First-principles data

- In₂S₅ [Cc, no. 9]: r2SCAN+rVV10 (remark: without LO-TO splitting) highest-frequency Γ mode without LO–TO splitting 468 cm-1